{"formula": "Rh3Pt5", "sg": "I-4m2, no. 119", "xc": "DFT (r2SCAN)", "net spin moment [Bohr magnetons per atom]": 0.4}
{"formula": "KFeCrS3", "sg": "P21/m, no. 11", "xc": "DFT (r2SCAN)", "net spin moment [Bohr magnetons per atom]": 0.2}
{"formula": "Cr2FeIr3", "sg": "Cmmm", "xc": "DFT (r2SCAN)", "net spin moment [Bohr magnetons per atom]": 0.0}
{"formula": "W2Mo6Cr", "sg": "P-3m1, no. 164", "xc": "DFT (r2SCAN)", "net spin moment [Bohr magnetons per atom]": 0.0}
{"formula": "C10H12Cu2N10O2", "sg": "P21/c", "xc": "r2SCAN+rVV10", "net spin moment [Bohr magnetons per atom]": 0.0}
{"formula": "ScCrTe4", "sg": "Imma, no. 74", "xc": "r2SCAN+rVV10", "net spin moment [Bohr magnetons per atom]": 0.0}
{"formula": "Zr5Bi", "sg": "P-62m, no. 189", "xc": "DFT (r2SCAN)", "net spin moment [Bohr magnetons per atom]": 0.0}
{"formula": "Cs2MnAuBr6", "sg": "I4/mmm, no. 139", "xc": "r2SCAN+U+rVV10", "net spin moment [Bohr magnetons per atom]": 0.4}
{"formula": "MnSn2I6", "sg": "P-31m, no. 162", "xc": "r2SCAN+U+rVV10", "net spin moment [Bohr magnetons per atom]": 0.0}
{"formula": "CuMg2(PO4)2", "sg": "P-1, no. 2", "xc": "r2SCAN+U", "net spin moment [Bohr magnetons per atom]": 0.1}
{"formula": "Na2Ba4Tc2O11", "sg": "Amm2, no. 38", "xc": "DFT (r2SCAN)", "net spin moment [Bohr magnetons per atom]": 0.1}
{"formula": "Rb4MgPu3O12", "sg": "Im-3m, no. 229", "xc": "DFT (r2SCAN)", "net spin moment [Bohr magnetons per atom]": 0.3}